First-principles data

At the r²SCAN+rVV10 level, molybdenum difluoride dioxide [Cmcm] shows a rigidity modulus of 31.2 GPa, a Young's modulus of 74.5 GPa, a Poisson's ratio ν of 0.19, a mass density of 4.37 g/cc, a K of 32.0 GPa and a universal anisotropy index A^U of 1.2. Experimentally, MoO2F2 (phase not stated) has a density of 3.5 g/cm³. At the r²SCAN+U level, LaYTi2O6 [Pmc21] shows a rigidity modulus of 68.1 GPa, a Young's modulus of 181 GPa, a Poisson's ratio ν of 0.33, a mass density of 5.73 g/cc, a K of 177 GPa and a universal anisotropy index A^U of 0.43. At the r²SCAN level, TaSeO5 [P1] shows a rigidity modulus of 20.6 GPa, a Young's modulus of 52.3 GPa, a Poisson's ratio ν of 0.27, a mass density of 5.21 g/cc, a K of 31.5 GPa and a universal anisotropy index A^U of 11. According to r²SCAN, SrAlSi [P-6m2] has a rigidity modulus of 42.6 GPa, a Young's modulus of 102 GPa, a Poisson's ratio ν of 0.20, a mass density of 3.17 g/cc, a K of 52.6 GPa and a universal anisotropy index A^U of 0.31. At the r²SCAN+rVV10 level, Be(NO3)2·4H2O [I-42d] shows a rigidity modulus of 9.4 GPa, a Young's modulus of 25.2 GPa, a Poisson's ratio ν of 0.34, a mass density of 1.70 g/cc, a K of 24.5 GPa and a universal anisotropy index A^U of 0.75. When it is measured, the density is 1.59 g/cm³ (single crystal, measured density). At the r²SCAN+U level, scheelite-type terbium chromate(V) shows a rigidity modulus of 62.8 GPa, a Young's modulus of 167 GPa, a Poisson's ratio ν of 0.33, a mass density of 6.43 g/cc, a K of 159 GPa and a universal anisotropy index A^U of 0.57. At the r²SCAN+rVV10 level, NbPd2Te3 [P21/m] shows a rigidity modulus of 19.6 GPa, a Young's modulus of 50.1 GPa, a Poisson's ratio ν of 0.28, a mass density of 7.75 g/cc, a K of 32.9 GPa and a universal anisotropy index A^U of 2.3. According to r²SCAN, SrMgAuGa2 [Imm2] has a rigidity modulus of 31.2 GPa, a Young's modulus of 80.0 GPa, a Poisson's ratio ν of 0.28, a mass density of 6.74 g/cc, a K of 60.6 GPa and a universal anisotropy index A^U of 0.19. According to r²SCAN+rVV10, Ba8AuAs5 [I-4] has a rigidity modulus of 19.4 GPa, a Young's modulus of 48.5 GPa, a Poisson's ratio ν of 0.25, a mass density of 5.67 g/cc, a K of 32.8 GPa and a universal anisotropy index A^U of 0.39. At the r²SCAN level, Nb2CSb MAX phase [P63/mmc] shows a rigidity modulus of 84.3 GPa, a Young's modulus of 219 GPa, a Poisson's ratio ν of 0.30, a mass density of 8.31 g/cc, a K of 177 GPa and a universal anisotropy index A^U of 0.46. According to r²SCAN, Co3Ir7 [C2/m] has a rigidity modulus of 173 GPa, a Young's modulus of 435 GPa, a Poisson's ratio ν of 0.26, a mass density of 18.9 g/cc, a K of 304 GPa and a universal anisotropy index A^U of 0.39. At the r²SCAN level, LaAu2Al3 [P6/mmm] shows a rigidity modulus of 53.9 GPa, a Young's modulus of 138 GPa, a Poisson's ratio ν of 0.28, a mass density of 8.63 g/cc, a K of 106 GPa and a universal anisotropy index A^U of 0.07.